Computed values

| Compound | Space group | Method | C11 [GPa] | C12 [GPa] | C13 [GPa] | C33 [GPa] | C44 [GPa] | C66 [GPa] |
|---|---|---|---|---|---|---|---|---|
| tetragonal Mg₂CoIr₅B₂ | P4/mbm | r2SCAN | 329 | 205 | 151 | 467 | 113 | 104 |